PBEsol gives ordered TiSi0.5Ge0.5 (C2/m) a density of electronic states g(E) within roughly 0.2 eV on either side of the Fermi level of 0.527 states/eV per atom and an average vF of 3.525 10⁵ m/s.
PBEsol predicts that Sc2In (P6_3/mmc) (+0.5% biaxial strain parallel to (11-20)) has a density of electronic states g(E) within roughly 0.2 eV on either side of the Fermi level of 1.366 states/eV per atom, an E_strain of 0.452 meV per atom and a mean in-plane normal stress in the tension-positive convention of 0.647 GPa.
optB88-vdW predicts that InGa2AlSe6 (R3) (+1.6% biaxial strain in the (0001) plane) (remark: doubtful) has a density of electronic states g(E) within roughly 0.2 eV on either side of the Fermi level of 0.017 states/eV per atom.
LDA gives La2AgAl (P4/mmm) (P = 6 GPa) (remark: doubtful: the average over energy may be far from the value at the Fermi level itself, and can even change the other way) a density of electronic states g(E) within roughly 0.2 eV on either side of the Fermi level of 0.857 states/eV per atom.
PBE+SOC predicts that ordered Ta0.75Nb0.25Ru (I4/mmm) has a density of electronic states g(E) within roughly 0.2 eV on either side of the Fermi level of 0.896 states/eV per atom.
PBE predicts that ordered PbGe0.5Si0.5 (C2/m) has a density of electronic states g(E) within roughly 0.2 eV on either side of the Fermi level of 0.406 states/eV per atom.
r2SCAN predicts that Ta2Te (P-3m1) has a density of electronic states g(E) within roughly 0.2 eV on either side of the Fermi level of 0.752 states/eV per atom.
LDA gives CuSnO2 (P4mm) (-3.6% biaxial strain in (001), no Poisson relaxation) a density of electronic states g(E) within roughly 0.2 eV on either side of the Fermi level of 0.302 states/eV per atom and an average vF of 4.322 10⁵ m/s.
LDA predicts that FeNiTe2 (P-3m1) (-3% biaxial strain parallel to (10-10)) has a density of electronic states g(E) within roughly 0.2 eV on either side of the Fermi level of 0.935 states/eV per atom, an average vF of 3.049 10⁵ m/s, an E_strain of 21.81 meV per atom and a mean in-plane normal stress in the tension-positive convention of -7.204 GPa.
PBE predicts that MoMn (R-3m) (remark: not the ground state) has a density of electronic states g(E) within roughly 0.2 eV on either side of the Fermi level of 1.247 states/eV per atom, an average vF of 3.846 10⁵ m/s, a spin polarization near EF of 0.08 % and a largest single-site spin moment (m_max) of 1.717 μ_B.
PBEsol predicts that Ge2In2STe4 (Cm) (P = 4 GPa) has a density of electronic states g(E) within roughly 0.2 eV on either side of the Fermi level of 0.325 states/eV per atom.
PBE predicts that V2N (I4_1/amd) has a density of electronic states g(E) within roughly 0.2 eV on either side of the Fermi level of 0.884 states/eV per atom.
PBEsol predicts that RuWO5 (I4mm) (P = 1.5 GPa) has a density of electronic states g(E) within roughly 0.2 eV on either side of the Fermi level of 0.588 states/eV per atom, a spin polarization near EF of -9.81 % and a largest single-site spin moment (m_max) of 0.351 μ_B.
r2SCAN gives HfRuP (P-62m) a density of electronic states g(E) within roughly 0.2 eV on either side of the Fermi level of 0.559 states/eV per atom.
r2SCAN gives MnP-type PdSi (Pnma) a density of electronic states g(E) within roughly 0.2 eV on either side of the Fermi level of 0.224 states/eV per atom.
PBE gives ThCr2Si2-type LaCo2P2 (+2% biaxial strain parallel to (110)) a density of electronic states g(E) within roughly 0.2 eV on either side of the Fermi level of 0.814 states/eV per atom.